First-principles data

InSe, two-dimensional crystal, strained +1.2% along both in-plane axes; vdW-DF-C09; electron effective mass m*: 0.18 m₀
InGa3N3As (P3m1), +1.2% uniaxial strain along [0001]; PET-OMAD-S (machine-learned potential); strain energy: 1.379 meV atom⁻¹; uniaxial stress (tension positive): 2.379 GPa